{"compound": "monoclinic MgZnS2", "space_group": "#8", "method": "DFT (PBEsol)", "mean bond length at the Zn site for 4-fold coordination [Å]": 2.330, "mean bond length at the Mg site for 4-fold coordination [Å]": 2.441}
{"compound": "monoclinic Cd2MgZnS3Te", "space_group": "#6", "method": "DFT (PBEsol)", "mean bond length at the Zn site for 4-fold coordination [Å]": 2.458, "mean bond length at the Mg site for 4-fold coordination [Å]": 2.550}
{"compound": "monoclinic CdMg3ZnO5", "space_group": "#8", "method": "DFT (PBE)", "mean bond length at the Zn site for 4-fold coordination [Å]": 2.018, "mean bond length at the Mg site for 4-fold coordination [Å]": 1.996}
{"compound": "MgCd2Zn2HgO6", "space_group": "Cm", "method": "DFT (PBEsol)", "mean bond length at the Zn site for 4-fold coordination [Å]": 1.997, "mean bond length at the Hg site for 4-fold coordination [Å]": 2.254}
{"compound": "monoclinic CdZn3Te4", "space_group": "#6", "method": "DFT (PBEsol)", "mean bond length at the Zn site for 4-fold coordination [Å]": 2.641}
{"compound": "triclinic K4ZnCd3O6", "space_group": "#1", "method": "DFT (PBEsol)", "mean bond length at the Zn site for 4-fold coordination [Å]": 1.989}
{"compound": "monoclinic caesium tetrachlorozincate (Cs2ZnCl4)", "space_group": "#11", "method": "DFT (PBEsol)", "mean bond length at the Zn site for 4-fold coordination [Å]": 2.261}
{"compound": "ZnSnO3", "space_group": "C2/m", "method": "DFT (PBE)", "mean bond length at the Zn site for 4-fold coordination [Å]": 2.007}
{"compound": "monoclinic sodium zinc orthosilicate (Na2ZnSiO4)", "space_group": "#7", "method": "r2SCAN meta-GGA", "mean bond length at the Zn site for 4-fold coordination [Å]": 1.960}
{"compound": "monoclinic MgZn4O5", "space_group": "#8", "method": "DFT (PBEsol)", "mean bond length at the Zn site for 4-fold coordination [Å]": 1.972}
{"compound": "monoclinic Cd3Hg3Be2Zn4S12", "space_group": "#8", "method": "r2SCAN meta-GGA", "mean bond length at the Zn site for 4-fold coordination [Å]": 2.392, "mean bond length at the Be site for 4-fold coordination [Å]": 2.189}
{"compound": "monoclinic Zn2Cd2TeSe2S", "space_group": "#3", "method": "r2SCAN meta-GGA", "mean bond length at the Zn site for 4-fold coordination [Å]": 2.494, "mean bond length at the Cd site for 4-fold coordination [Å]": 2.662}
{"compound": "monoclinic Cd4Mg2Zn2Se3Te5", "space_group": "#6", "method": "r2SCAN meta-GGA", "mean bond length at the Zn site for 4-fold coordination [Å]": 2.594, "mean bond length at the Mg site for 4-fold coordination [Å]": 2.711}
{"compound": "orthorhombic MgZn2O3", "space_group": "#40", "method": "DFT (PBE)", "mean bond length at the Zn site for 4-fold coordination [Å]": 2.004}
{"compound": "orthorhombic Zn3CdP8", "space_group": "#21", "method": "DFT (PBEsol)", "mean bond length at the Zn site for 4-fold coordination [Å]": 2.428}
{"compound": "monoclinic Li4Zn2SiGeO8", "space_group": "#6", "method": "DFT (PBEsol)", "mean bond length at the Zn site for 4-fold coordination [Å]": 1.971}
{"compound": "monoclinic ZnCdSSe", "space_group": "#6", "method": "DFT (PBE)", "mean bond length at the Zn site for 4-fold coordination [Å]": 2.443, "mean bond length at the Cd site for 4-fold coordination [Å]": 2.611}
{"compound": "monoclinic Mg2ZnCdSn4O12", "space_group": "#6", "method": "DFT (PBE)", "mean bond length at the Zn site for 4-fold coordination [Å]": 2.056, "mean bond length at the Cd site for 4-fold coordination [Å]": 2.259}
{"compound": "triclinic Mg3ZnGe2Si2N8", "space_group": "#1", "method": "DFT (PBE)", "mean bond length at the Zn site for 4-fold coordination [Å]": 2.064}
{"compound": "monoclinic Zn2GeSiN4", "space_group": "#4", "method": "r2SCAN meta-GGA", "mean bond length at the Zn site for 4-fold coordination [Å]": 2.045}
{"compound": "monoclinic Mg2Zn5CdO8", "space_group": "#6", "method": "r2SCAN meta-GGA", "mean bond length at the Zn site for 4-fold coordination [Å]": 1.991, "mean bond length at the Cd site for 4-fold coordination [Å]": 2.162}
{"compound": "monoclinic Cd9ZnHg2S12", "space_group": "#8", "method": "r2SCAN meta-GGA", "mean bond length at the Zn site for 4-fold coordination [Å]": 2.357, "mean bond length at the Hg site for 4-fold coordination [Å]": 2.580}
{"compound": "monoclinic Cd3HgZnSe5", "space_group": "#8", "method": "r2SCAN meta-GGA", "mean bond length at the Zn site for 4-fold coordination [Å]": 2.482}
{"compound": "MgCdZn2O4", "space_group": "Pm", "method": "DFT (PBEsol)", "mean bond length at the Zn site for 4-fold coordination [Å]": 1.997}